DFT results

r²SCAN on HSE06 geometries gives the yttrium–chlorine complex (Y_Zr–Cl_O) in m-zirconium(IV) oxide (charge -1, spin 1/2, on the O site with 3 Zr at a mean 2.09 Å, about C1 symmetry, nucleus: Cl with 2 Zr at 2.44 to 2.46 Å, 3 O at 2.62 to 2.75 Å and 1 Y at 2.67 Å, part of the defect, 2.46 Å from the atom with the most spin) (remark: the sign means little, as η is near 1) a quadrupole coupling eQVzz/h of ³⁵Cl of -10.7 MHz.